SF6 adsorption complex on clean Mo(110), coverage 0.89 per nm², reacted: split into S (on Mo) and 6 × F (on Mo), 6 S-F bonds opened by rev-vdW-DF2 (remark: the same calculation in r2SCAN+rVV10 missed its lab check; other products may be lower) => reactive adsorption energy E_ads vs. gas-phase adsorbate (more negative = stronger binding) -15.24 eV
a-Hf2Si2O5N2, reaction Hf-O + HF → Hf-F + H-O of one molecule with one Hf-O bond, at one 2.04 Å bond picked for a low transition state, with the attacked Hf bonded to 2 N and 3 O, and the leaving O to 3 Hf at angles of 100° and 143° to the bond, at the transition state by r2SCAN+rVV10 (remark: a learned potential made the glass; the attacked bond doesn't fully break) => internuclear distance r between the attacked hafnium and the leaving oxygen 2.11 angstrom, Hf–F distance (attacked atom to the molecule's F) 2.37 angstrom, d(F_molecule–H_transferred) 0.99 angstrom, distance between the leaving O and the transferred H 1.63 angstrom
CH3C* on Ni/Si-terminated NiSi(111), lateral cell area: 1.16 nm² by RPBE//rev-vdW-DF2 (remark: not checked against measurements; the surface itself rearranges) => ΔE_f per adsorbate at 6.9 nm^-2 vs. CH4(g) and H2(g), mean 2.58 eV, ΔE_f per adsorbate at 8.6 nm^-2 vs. CH4(g) and H2(g), mean 2.87 eV, ΔE_f per adsorbate at 9.5 nm^-2 vs. CH4(g) and H2(g), mean 3.02 eV, ΔE_f per adsorbate at 10.4 nm^-2 vs. CH4(g) and H2(g), mean 3.20 eV
zinc blende AlN with Sc on 27.1% of the cation sites, stress-free, one quasi-random Al35Sc13N48 cell by LDA (remark: not checked against measurements) => energy relative to the wurtzite phase 96.0 meV per formula unit
beta-gallium oxide in C2/m, Ga-site Mn, charge 0, spin 2, on the Ga site with 6 O at a mean 2.00 Å, about C1 symmetry, nucleus: O with 3 Ga at 1.84 to 2.03 Å and 1 Mn at 2.21 Å, 2.21 Å from the atom with the most spin by HSE06 => ¹⁷O HFC principal value A_ii (lowest in magnitude) -9.56 MHz, ¹⁷O principal hyperfine coupling constant (middle by magnitude) -9.60 MHz, oxygen-17 hyperfine interaction tensor eigenvalue farthest from zero -16.8 MHz, core contribution to the ¹⁷O Fermi contact term 1.49 MHz
monoclinic hafnium oxide, Hf-site Fe, RTA at 300 K, q = -1, S = 5/2, n_def = 1×10²⁰ cm⁻³, without phonon–carrier scattering by HSE06 (partly with r2SCAN force constants) + T-matrix and Boltzmann transport (remark: the same calculation in r2SCAN missed its lab check on dopants that give free carriers; the defect's scattering is probably a little low; leaves out scattering by the defect's spin or reorientation; the host's anharmonic force constants fit less well than usual) => ν at 50% cumulative κ_L 2.2 THz, phonon mean free path ℓ at which the normalised accumulated κ is 50% 36 nm
gaseous MnBr(CO)4, name: bromotetracarbonylmanganese by ωB97M-V//ωB97X-D3(BJ) (remark: not checked against measurements; the double hybrid and the other functionals disagree) => IP_vert 8.84 eV
a-In–Ga–Zn–O with cation ratio In:Ga:Zn = 1:1:2, O atom (bonded to 1 Ga and 2 Zn; 1.91 Å from the defect) at interstitial H (charge -1; as a hydroxyl; nearest metals Ga at 2.5 Å, In at 2.7 Å, Ga at 2.8 Å, In at 3.0 Å and Zn at 3.1 Å) by LAK on r2SCAN geometries (remark: such values missed their lab check; a learned potential made the glass; the structure isn't a minimum in HSE06; metals trap two of the electrons, and in HSE06 such forms are almost never as stable as charge +1; includes a lasting rearrangement of the glass) => C_Q (e²qQ/h) of ¹⁷O 2.61 MHz